Crystal  Theory  Remark  Result
Fm-3m Pt(100) on Pm-3m TmMg(100)  r2SCAN+rVV10  -  ideal work of separation 5.35 J/m^2; shortest distance across the interface 2.49 Å; ΔΦ (Pt relative to TmMg) 2.69 eV
CoSi₂(110)/TiPtGe(110)  r2SCAN+rVV10  this method failed a lab check: work of separation  ideal work of separation 3.34 J/m^2
YPt₃(100)/ThP(100)  r2SCAN+rVV10  -  ideal work of separation 3.46 J/m^2; shortest distance across the interface 2.51 Å; ΔΦ (YPt₃ relative to ThP) 2.43 eV
RuIn₃(001)/Rb₂PtCl₆(100)  r2SCAN+rVV10  -  ideal work of separation 0.969 J/m^2; shortest distance across the interface 2.45 Å; interface dipole barrier 0.646 eV
YPtSb(110)/NaYS₂(101̄4)  r2SCAN+rVV10  -  ideal work of separation 0.900 J/m^2; shortest distance across the interface 2.56 Å; interface dipole barrier 0.659 eV
Au(111)/PtCoO₂(0001)  r2SCAN+rVV10  -  ideal work of separation 3.89 J/m^2; shortest distance across the interface 2.83 Å; ΔΦ (Au relative to PtCoO₂) 0.126 eV
Pb(111) on NaTaO3(001) (orthorhombic perovskite structure)  r2SCAN+rVV10  this method failed a lab check: a work of adhesion's change between two substrates  ideal work of separation 0.390 J/m^2; adhesion work (no more than twice the surface energy of the metal) 0.391 J/m^2; Young contact angle θY 99.2 degrees
GaP(110)/Na₃Sb(101̄0)  r2SCAN+rVV10  -  ideal work of separation 0.478 J/m^2; shortest distance across the interface 2.67 Å; interface dipole barrier 1.83 eV
Mg(101̄0)/Ge₂ON₂(010)  r2SCAN+rVV10  this method failed a lab check: work of separation  ideal work of separation 2.97 J/m^2
ScSb(100)/Pd(100)  r2SCAN+rVV10  -  ideal work of separation 2.93 J/m^2; shortest distance across the interface 2.51 Å; ΔΦ (ScSb relative to Pd) -0.845 eV
CaMg₂N₂(0001)/hexagonal CuI(101̄0)  r2SCAN+rVV10  -  ideal work of separation 0.798 J/m^2; shortest distance across the interface 1.81 Å; interface dipole barrier -1.31 eV
HgCdO₂(100)/ScPtSb(110)  r2SCAN+rVV10  -  ideal work of separation 1.96 J/m^2; shortest distance across the interface 2.00 Å; interface dipole barrier 0.642 eV
ZrN(001)/Cd(0001) interface  r2SCAN+rVV10  -  ideal work of separation 1.31 J/m^2; adhesion work (no more than twice the surface energy of the metal) 0.919 J/m^2; Young contact angle θY 0 degrees; separation between the metal and substrate slabs 3.01 Å
GeSb₂Te₄(0001)/Cu₂CdSnTe₄(101)  r2SCAN+rVV10  -  ideal work of separation 0.294 J/m^2; shortest distance across the interface 3.47 Å; interface dipole barrier -0.259 eV
Bi₂O₂Te(101)/GaP(110)  r2SCAN+rVV10  -  ideal work of separation 0.507 J/m^2; shortest distance across the interface 2.63 Å; interface dipole barrier -1.08 eV
Ti(0001)/InSe(0001) [P6̄m2]  r2SCAN+rVV10  this method failed a lab check: work of separation  ideal work of separation 2.24 J/m^2
SiTe₂(0001)/RbYS₂(101̄4)  r2SCAN+rVV10  this method failed a lab check: work of separation  ideal work of separation 0.287 J/m^2
TlInS₂(0001)/tetragonal BaTiO₃(100)  r2SCAN+rVV10  -  ideal work of separation 0.289 J/m^2; shortest distance across the interface 2.91 Å; interface dipole barrier -0.0672 eV
ThOSe(001)/WSe₂(0001), coincidence cell 2  r2SCAN+rVV10  -  ideal work of separation 0.298 J/m^2; shortest distance across the interface 3.67 Å; interface dipole barrier 0.0501 eV
Nb₂O₅(111)/Ag(001) interface  r2SCAN+rVV10  this method failed a lab check: a work of adhesion's change between two substrates  ideal work of separation 0.730 J/m^2; adhesion work (no more than twice the surface energy of the metal) 0.729 J/m^2; Young contact angle θY 116 degrees
Na(100)/HfIr₃(100)  r2SCAN+rVV10  -  ideal work of separation 1.79 J/m^2; shortest distance across the interface 2.80 Å; ΔΦ (Na relative to HfIr₃) -2.50 eV
LiYF₄(101)/Pd(111) interface  r2SCAN+rVV10  this method failed a lab check: a work of adhesion's change between two substrates  ideal work of separation 0.500 J/m^2; adhesion work (no more than twice the surface energy of the metal) 0.503 J/m^2; Young contact angle θY 137 degrees
TiSe₂(0001)/AgCl(110)  r2SCAN+rVV10  this method failed a lab check: work of separation  ideal work of separation 0.386 J/m^2
ZnGa₂Te₄(100)/Pb₂ZrTiO₆(110) [perovskite (100)]  r2SCAN+rVV10  -  ideal work of separation 0.295 J/m^2; shortest distance across the interface 2.87 Å; interface dipole barrier -0.219 eV
Pt(100)/InP(100), coincidence cell 3  r2SCAN+rVV10  this method failed a lab check: work of separation  ideal work of separation 3.70 J/m^2
R-3c Al2O3(0001) on Fm-3m NaBr(110)  r2SCAN+rVV10  -  ideal work of separation 1.01 J/m^2; shortest distance across the interface 2.29 Å; interface dipole barrier -0.284 eV
ZrTe₃(001)/MgF₂(100)  r2SCAN+rVV10  this method failed a lab check: work of separation  ideal work of separation 0.189 J/m^2
MgMoN₂(0001)/cubic BN(111)B  r2SCAN+rVV10  -  ideal work of separation 3.39 J/m^2; shortest distance across the interface 1.35 Å; interface dipole barrier -1.91 eV
tetragonal MoO₂(001)/La₂SiO₅(101̄)  r2SCAN+rVV10  this method failed a lab check: work of separation  ideal work of separation 1.35 J/m^2
R-3m NiBr2(0001) on Pmn21 Cu2MgSiS4(010)  r2SCAN+rVV10  -  ideal work of separation 0.249 J/m^2; shortest distance across the interface 3.56 Å; interface dipole barrier -0.120 eV
AgScO₂(011̄2)/CsH(100)  r2SCAN+rVV10  -  ideal work of separation 0.610 J/m^2; shortest distance across the interface 2.11 Å; interface dipole barrier 2.01 eV
Tb(0001)/Ba₃Nb₂O₈(011̄5), coincidence cell 2  r2SCAN+rVV10  this method failed a lab check: work of separation  ideal work of separation 1.63 J/m^2